RuAl (CsCl prototype), Σ3 (112)[1-10] symmetric tilt grain boundary, P on Al site (substituting on the most open Al site, one solute atom per 0.87 nm²) was studied in r²SCAN (remark: not checked against measurements; the host has moments that may be an artifact), where its energy change on moving the solute from a substitutional site in bulk RuAl to the segregation site equals 0.41 eV.